Calculations on a neutral antimony monovacancy (V_Sb) in AgSbSe₃ (space group C2/m, #12) (vs. pure elements, 30 atoms/cell) with vdW-DF2 (remark: doubtful: it includes the strain energy of another functional's geometry) yield a defect formation energy of 1.2 eV.